r2SCAN predicts that tetragonal NbTcN (space group P4/nmm, #129) has an E_form of -0.87 eV per atom.

r2SCAN gives tetragonal Mg14CdZnO16 (space group P4/mmm, #123) a highest principal lattice thermal conductivity (LTC) at 300 K from an r2SCAN phonon BTE calculation of 16.05 W m-1 K-1.